HSEsol predicts that BiCu7K40O16Se8 [Imm2, orthorhombic] has a mean atomic volume of 26.7 Å³ per atom.